orthorhombic LaCu$_{2}$GeN (Cmcm, no. 63) by DFT (r2SCAN) -> real part of the dielectric constant at a wavelength of 633 nm -1.5, imaginary permittivity ε″ at 633 nm 8.8
PdGaAl4 (I41/amd) by DFT (r2SCAN) -> real part of the dielectric constant at a wavelength of 633 nm 15, imaginary permittivity ε″ at 633 nm 19
monoclinic YCuAl$_{11}$ (C2/m, no. 12) by DFT (r2SCAN) -> real part of the dielectric constant at a wavelength of 633 nm -32, imaginary permittivity ε″ at 633 nm 29
tetragonal LaHfCu (P4/nmm, no. 129) by DFT (r2SCAN) -> real part of the dielectric constant at a wavelength of 633 nm -7.1, imaginary permittivity ε″ at 633 nm 19
TiVTc2 (Fm-3m) by DFT (r2SCAN) -> real part of the dielectric constant at a wavelength of 633 nm 1.5, imaginary permittivity ε″ at 633 nm 29
tetragonal MgPdIn$_{5}$ (P4/mmm, no. 123) by DFT (r2SCAN) -> real part of the dielectric constant at a wavelength of 633 nm -34, imaginary permittivity ε″ at 633 nm 22
rhombohedral Y$_{4}$Ir$_{3}$ (R$\bar{3}$m, no. 166) by DFT (r2SCAN) -> real part of the dielectric constant at a wavelength of 633 nm -4.9, imaginary permittivity ε″ at 633 nm 19
cubic YAgZnAl (F$\bar{4}$3m, no. 216) by DFT (r2SCAN) -> real part of the dielectric constant at a wavelength of 633 nm -3.1, imaginary permittivity ε″ at 633 nm 37
hexagonal LaMg$_{6}$Zn$_{4}$ (P$\bar{6}$m2, no. 187) by DFT (r2SCAN) -> real part of the dielectric constant at a wavelength of 633 nm -14, imaginary permittivity ε″ at 633 nm 23
trigonal Sr$_{2}$Pd$_{9}$Sn$_{4}$ (P$\bar{3}$m1, no. 164) by DFT (r2SCAN) -> real part of the dielectric constant at a wavelength of 633 nm -6.9, imaginary permittivity ε″ at 633 nm 9.1
hexagonal Sc$_{4}$InC$_{2}$Sb (P$\bar{6}$m2, no. 187) by DFT (r2SCAN) -> real part of the dielectric constant at a wavelength of 633 nm -1.8, imaginary permittivity ε″ at 633 nm 13
orthorhombic Y$_{5}$Rh$_{2}$Pt$_{2}$ (Cmce, no. 64) by DFT (r2SCAN) -> real part of the dielectric constant at a wavelength of 633 nm -2.7, imaginary permittivity ε″ at 633 nm 17
monoclinic ordered BaAu$_{3}$Ge$_{0.5}$Si$_{0.5}$ (C2/m, no. 12) by DFT (r2SCAN) -> real part of the dielectric constant at a wavelength of 633 nm -6.0, imaginary permittivity ε″ at 633 nm 14
Mg3Ga2 (P4/mbm) by DFT (r2SCAN) -> real part of the dielectric constant at a wavelength of 633 nm -26, imaginary permittivity ε″ at 633 nm 27
La4P2SeBr (P2/m) by r2SCAN+rVV10 -> real part of the dielectric constant at a wavelength of 633 nm 1.1, imaginary permittivity ε″ at 633 nm 1.6
tetragonal Ti$_{2}$IrCu (P4/mmm, no. 123) by DFT (r2SCAN) -> real part of the dielectric constant at a wavelength of 633 nm 3.1, imaginary permittivity ε″ at 633 nm 18
Ca5Ag6In (Immm) by DFT (r2SCAN) -> real part of the dielectric constant at a wavelength of 633 nm -12, imaginary permittivity ε″ at 633 nm 8.8
Ti4AuC2P (P-6m2) by DFT (r2SCAN) -> real part of the dielectric constant at a wavelength of 633 nm 2.0, imaginary permittivity ε″ at 633 nm 13
CaLaPtCu (Amm2) by DFT (r2SCAN) -> real part of the dielectric constant at a wavelength of 633 nm -1.8, imaginary permittivity ε″ at 633 nm 12
PdPtGa (Pnma) by DFT (r2SCAN) -> real part of the dielectric constant at a wavelength of 633 nm -5.5, imaginary permittivity ε″ at 633 nm 23
tetragonal MgPdGa$_{5}$ (P4/mmm, no. 123) by DFT (r2SCAN) -> real part of the dielectric constant at a wavelength of 633 nm -24, imaginary permittivity ε″ at 633 nm 25
rhombohedral BaSrNiRh (R3m, no. 160) by r2SCAN+rVV10 -> real part of the dielectric constant at a wavelength of 633 nm 0.74, imaginary permittivity ε″ at 633 nm 13
tetragonal Ni$_{4}$Rh$_{4}$Cu (I4/mmm, no. 139) by DFT (r2SCAN) -> real part of the dielectric constant at a wavelength of 633 nm -19, imaginary permittivity ε″ at 633 nm 29
Hf4Co4Si7 (I4/mmm) by DFT (r2SCAN) -> real part of the dielectric constant at a wavelength of 633 nm 4.4, imaginary permittivity ε″ at 633 nm 17